Calculated properties

- reaction Mo(N(CH3)2)4* → Mo(N(CH3)2)3* + N(CH3)2* on Si-terminated tetragonal MoSi2(112) precovered with 15.7 Si per nm², surface cell area 1.65 nm²: RPBE//rev-vdW-DF2 (remark: the surface itself rearranges; the layer rearranges into a lower form than its reference; an adsorbed state may be short-lived; the barrier may be too high, as the path starts above the reactants' lowest state; the search may have missed a lower arrangement of the layer; the layer is metastable) activation energy (Ea) relative to the adsorbed reactant state 0.58 eV
- a free-standing (001) film of 6 cation layers cut from polar orthorhombic (Pca21) HfO2, polar axis c, at -1.5% biaxial strain, with 1 × (OH⁻ added on the positive face and H⁺ added on the negative face) per 25 Å² cell: r2SCAN+rVV10 (remark: not checked against measurements) CN_eff (cation layer 1 from the polarization's positive face) 5.6, CN_eff (cation layer 2 from the polarization's positive face) 6.8, CN_eff (cation layer 3 from the polarization's positive face) 6.8, CN_eff (cation layer 4 from the polarization's positive face) 6.8, CN_eff (cation layer 5 from the polarization's positive face) 6.7, CN_eff (cation layer 6 from the polarization's positive face) 5.8
- PdNiTe in Pnma, r2SCAN-relaxed structure, b < c < a: DFT-PBEsol ballistic conductance per unit area across the (001) plane 0.429 ×10¹⁵ S/m², ballistic conductance per unit area across the (100) plane 0.387 ×10¹⁵ S/m², ballistic conductance per unit area across the (010) plane 0.560 ×10¹⁵ S/m², ballistic conductance per unit area across the (110) plane 0.521 ×10¹⁵ S/m², ballistic conductance per unit area across the (101) plane 0.413 ×10¹⁵ S/m², ballistic conductance per unit area across the (011) plane 0.521 ×10¹⁵ S/m²
- S impurity at the fcc-Cu Σ13(510)[001] STGB, areal solute density 1/0.98 nm⁻²: RPBE (remark: only its sign in r2SCAN was checked against measurements) Rice-Wang ΔW_sep per solute, no solute migration to a better surface site after cleavage (< 0 embrittling) -1.49 eV
- HCl on θ-TaN(0001) with a full NH layer in place of the next N layer, coverage 1.12 per nm², reacted: split into Cl (unbound) and H (on N), 1 Cl-H bond opened: vdW-DF2 (remark: not checked against measurements; an idealized termination; other products may be lower) reactive adsorption energy from the gas (negative if exothermic) -0.24 eV
- acetylacetone (enol) adsorbed on chlorinated rutile TiO2(110), with 2.6 terminal Cl and 2.6 bridging Cl per nm², molecular adsorbate, areal density 0.87 nm⁻²: ωB97M-V//r2SCAN+rVV10 (remark: not checked against measurements; depends on the slab's thickness) binding energy to the surface (negative if bound) -1.71 eV
- single Ir adatom on Ir(111) with 25% of the surface-layer atoms replaced by Au: transition-state theory on PBEsol with r2SCAN+rVV10's prefactor (remark: not checked against measurements; the added element's arrangement is assumed; the prefactor is assumed, and may be tenfold off) rate constant kex(25 °C) per path for exchange with a surface atom 3.8e-14 s⁻¹, rate constant kex(100 °C) per path for exchange with a surface atom 6e-09 s⁻¹, rate constant kex(250 °C) per path for exchange with a surface atom 0.0050 s⁻¹, rate constant kex(400 °C) per path for exchange with a surface atom 9.6 s⁻¹
- OSG (SiCOH) with two methyl groups per three Si atoms (modeled as Si27C18O45H54), reaction Si-O + NH3 → Si-NH2 + H-O of one molecule with one Si-O bond, single typical site: bond length 1.63 Å, Si under attack with 3 O and 1 C neighbors, departing O with 2 Si neighbors and a bond angle of 148°: r2SCAN+rVV10 (remark: the glass is a bond-switching model; rough, as the saddle's unstable mode wasn't resolved) zero-point energy (ZPE) contribution to the transition state energy, referenced to the isolated molecule and the empty glass 0.06 eV
- Cu2O(100) with 5.6×10¹⁴ cm⁻² bridging OH (copper native oxide model), reaction Ru(tmm)(CO)3 → Ru(tmm)(CO)2* + CO (Ru(tmm)(CO)3 = tricarbonyl(trimethylenemethane)ruthenium) at a full inhibitor layer of aniline (bound by aniline + OH* → C6H6N* + H2O; 4.2 per nm²), 1.43 nm² surface unit cell, gas-phase pressure of 10 Pa: transition-state theory on optB88-vdW//r2SCAN+rVV10 (remark: not checked against measurements; from a constrained structure, not a true saddle; the final products' energy is unknown; with estimated vibrations) log₁₀ of the net reaction rate per surface site (s⁻¹) at 150 °C, side reactions ignored -44.7, log₁₀ of the net reaction rate per surface site (s⁻¹) at 250 °C, side reactions ignored -36.4, log₁₀ of the net reaction rate per surface site (s⁻¹) at 350 °C, side reactions ignored -30.7
- gaseous P2, name: diphosphorus: r2SCAN-D4//ωB97X-D3(BJ) (remark: not checked against measurements) adiabatic IE 10.39 eV, VEA 0.57 eV, EA_adiab 0.77 eV, VDE of the anion 0.80 eV
- reaction [Ru(H2O)6]³⁺ + C2H2O2S²⁻ ⇌ [Ru(C2H2O2S)(H2O)4]⁺ + 2 H2O in aqueous solution, ligand, in any protonation state: thioglycolate: ωB97M-V/SMD//B3LYP-D4 with no outer waters (remark: this method missed its lab check; the method's mean absolute error on like measurements is 8.1 log units) log10 of the complex formation constant at 25 °C 48.0, ΔG° of reaction at 25 °C -274.2 kJ/mol
- layered hexagonal Zn0.67Mg0.33O, held flat, with Y substituted on 4.17% of cation sites and 2.08% of cation sites left vacant for charge compensation, cell and ions relaxed to zero stress, single Zn29Mg16Y2O48 SQS cell: DFT-r2SCAN (remark: not checked against measurements) lattice parameter a 3.471 Å, lattice parameter c 4.372 Å
- amorphous In-Zn mixed oxide with a molar In-to-Zn ratio of 1:3, O atom (bonded to 1 In and 3 Zn; 2.74 Å from the defect) at an O vacancy holding one H (charge +1; as H on metal; the missing O was bonded to 1 In and 3 Zn; nearest metals In at 1.9 Å, Zn at 2.0 Å, Zn at 2.0 Å, Zn at 2.3 Å and Zn at 3.4 Å): DFT-r2SCAN (remark: not checked against measurements; a learned potential made the glass; includes a lasting rearrangement of the glass; without the cell's charged background, about 0.2 eV higher per unit of positive charge; with the core hole its sign may differ) O 1s BE shift (initial state only) vs. mean O BE of the defect-free film -0.01 eV, O 1s BE shift (initial state only, same atom, defective minus pristine) 0.01 eV
- atomic O adsorbed on Mo/N-terminated β-Mo2N(001): rev-vdW-DF2 (remark: this method missed its lab check) formation energy (reference species: H2O(g), H2(g)) -0.90 eV
- phosphorus in place of an tungsten atom in amorphous WN, arithmetic mean over sites: RPBE on r2SCAN geometries (remark: not checked against measurements; a learned potential made the glass; some hops don't start from their lowest state; sites were chosen for an easy hop of the host's atom) migration barrier into a neighboring W vacancy 0.80 eV
- gas-phase ligand-exchange reaction MoOCl4 + Al(CH3)3 → MoO(CH3)Cl3 + Al(CH3)2Cl: PBE0-D3(BJ)//ωB97X-D3(BJ) (remark: not checked against measurements) enthalpy of the singlet transition state for step 2 of 2 relative to the separated reactants at 298 K -41.4 kJ/mol
- amorphous InGaZnO4 of low density (5.53 g/cm³), O atom (bonded to 1 In, 1 Ga and 1 Zn; to 1 Ga and 2 Zn without the defect; 3.98 Å from the defect) at interstitial H (charge +1; as a hydroxyl; nearest metals In at 2.6 Å, In at 2.6 Å, In at 2.7 Å, Ga at 2.8 Å and Ga at 2.8 Å): LAK on r2SCAN geometries (remark: such values missed their lab check; a learned potential made the glass; includes a lasting rearrangement of the glass) ¹⁷O quadrupolar coupling constant C_Q 4.97 MHz
- fcc Rh [111]-tilt asymmetric GB (-9 16 -7)/(-1 1 0) (25.9°): PBEsol + Landauer transport (remark: the same calculation in r2SCAN missed its lab check) RA 0.433 fΩ m², electron reflection coefficient R (mean), (-9 16 -7) side incidence 49.7 %, electron reflection coefficient R (mean), (-1 1 0) side incidence 50.2 %, Landauer conductance per unit cross-sectional area 1.153 ×10¹⁵ S/m²
- clean Ru(0001) surface, (cyclopentadienyl)tris(dimethylamido)hafnium adsorbed on a full inhibitor layer of pyridine (bound by pyridine → pyridine*; 2.5 per nm²), 1.57 nm² surface unit cell, gas-phase pressure of 10 Pa: transition-state theory on optB88-vdW//r2SCAN+rVV10 (remark: not checked against measurements; with estimated vibrations) log10 of the equilibrium site occupancy (fraction of sites) by the intact molecule at 250 °C, neglecting reactions -5.8
- As-substituted 3C-SiC (F-43m, 0.926% of the Si sublattice, dopant concentration 4.5×10²⁰ cm⁻³), without spin-orbit coupling, periodic arrangement of neutral dopant atoms, undoped bulk r2SCAN cell dimensions: LAK on r2SCAN geometries (remark: not checked against measurements) penetration of the Fermi level into the conduction band of the impurity-free host with as many electrons in a uniform positive background 0.296 eV
- MoO2Cl2 adsorbed on bare Co(0001), coverage 1.19 per nm², intact: r2SCAN+rVV10 (remark: partly dissociated, with a bond stretched by over 18%; at best metastable, as a reacted form is lower in r2SCAN+rVV10) total Bader charge summed over the adsorbate atoms, net of nuclear charge -1.25 e, ΔΦ_ads 0.33 eV, modulus of the adsorbate's Hirshfeld-projected spin magnetic moment 0.48 μ_B
- clean Mo(110) surface, N atom (in C8H24N4Ta; bonded to 2 C and Ta, and to Mo of the surface; one of 3 alike) of the adsorbed product of the step Ta(NMe2)5 → Ta(NMe2)4* + NMe2*, θ = 0.89 nm⁻²: PBEsol ΔSCF on r2SCAN+rVV10 geometries (remark: not checked against measurements; the product may have lower forms) N 1s BE shift (adsorbate-free surface WF added, ref. avg. of inequivalent N atoms bonded to 2 C and Ta in PDMAT gas) 1.04 eV
- gas-phase reaction W(C6H6)(CO)3 → W(CO)3 + C6H6: ωB97M-V//PBE0-D3(BJ) (remark: not checked against measurements) bond dissociation enthalpy at 298 K 330.4 kJ/mol, G(products) − G(reactants) at 298 K and 1 bar 281 kJ/mol, G(products) − G(reactants) at 500 K and 1 bar 245 kJ/mol, G(products) − G(reactants) at 700 K and 1 bar 210 kJ/mol
- ZrBr2 in R-3: optB88-vdW//rev-vdW-DF2 (remark: has imaginary modes; open d shells are described poorly without a U; only collinear orders in a small cell were searched) net moment m per formula unit 0.33 μ_B, maximum local magnetic moment 0.30 μ_B